Calculated properties

According to r2SCAN molecular dynamics, the recoil ejection of F from the surface of a-HfO₂ with each replaced O exchanged for 2 F, 0.8 per nm², starting from the bare surface (outward normal impulse on the fluorine atom, bound to the surface via 2 hafnium neighbors and recessed 0.57 Å from the highest atom, recoil energy 9.467 eV, one trajectory in a 1.19 nm² cell at 0 K) (remark: the fragment may still share charge with the slab where its flight was stopped; a learned potential made the glass) has a maximum restoring force on the F atom of 3.01 eV/Å, a F rise at F_max of 0.98 Å, an angle between the flight direction and the surface normal as the F comes clear of 25 degrees, an in-plane kinetic energy of F on leaving the surface of 0.45 eV, a lattice kinetic energy as the departing F atom clears the slab of 0.39 eV and a largest slab-atom displacement at the moment the ejected F comes clear of 0.41 Å.